DFT results

monoclinic PdPtSi2 (space group P21/m) by PBEsol (remark: without LO-TO splitting) => highest zone-center phonon frequency 394 cm⁻¹
TiReFeCo (space group P4mm) by PET-OMat-S (machine-learned potential) (remark: without LO-TO splitting) => highest zone-center phonon frequency 267 cm⁻¹
monoclinic Al2Ga2GeO8 (space group C2/m) by MACE-MPA-0+D3(BJ) (machine-learned potential) (remark: without LO-TO splitting) => highest zone-center phonon frequency 784 cm⁻¹
rhombohedral BiSbSTe2 (space group R3m) by PBE+D3(BJ) (remark: without LO-TO splitting) => highest zone-center phonon frequency 205 cm⁻¹
Li4AgCuSb2 (space group R3m) by SevenNet-l3i5 (machine-learned potential) (remark: without LO-TO splitting) => highest zone-center phonon frequency 330 cm⁻¹
orthorhombic Hf4CN (space group Cmmm) by SevenNet-l3i5 (machine-learned potential) (remark: without LO-TO splitting) => highest zone-center phonon frequency 424 cm⁻¹
hexagonal MoSeTe (space group P63mc) by PET-OMat-S+D3(BJ) (machine-learned potential) (remark: without LO-TO splitting) => highest zone-center phonon frequency 325 cm⁻¹
trigonal Al2GaSrAs (space group P3m1) by SevenNet-l3i5 (machine-learned potential) (remark: without LO-TO splitting) => highest zone-center phonon frequency 277 cm⁻¹
In3PAs2 (space group I-4m2) by PET-OMat-S (machine-learned potential) (remark: without LO-TO splitting) => highest zone-center phonon frequency 286 cm⁻¹
monoclinic SnZrSSe3 (space group Cm) by PET-MAD-S 1.6+D3(BJ) (machine-learned potential) (remark: without LO-TO splitting) => highest zone-center phonon frequency 307 cm⁻¹
hexagonal AgCo (space group P-6m2) by LDA (remark: without LO-TO splitting) => highest zone-center phonon frequency 245 cm⁻¹
tetragonal ZnNiMn2 (space group P4/mmm) by PET-OMat-S (machine-learned potential) (remark: without LO-TO splitting) => highest zone-center phonon frequency 237 cm⁻¹
orthorhombic Ni2CoFe (space group Pmmm) by EAM (force field) (remark: without LO-TO splitting) => highest zone-center phonon frequency 311 cm⁻¹
monoclinic CuAg2Co (space group C2/m) by SevenNet-0 (machine-learned potential) (remark: without LO-TO splitting) => highest zone-center phonon frequency 209 cm⁻¹
monoclinic Al6MoTi (space group C2/m) by PET-OMAD-S (machine-learned potential) (remark: without LO-TO splitting) => highest zone-center phonon frequency 360 cm⁻¹
rhombohedral LuRbOS (space group R3m) by PBE (remark: without LO-TO splitting) => highest zone-center phonon frequency 363 cm⁻¹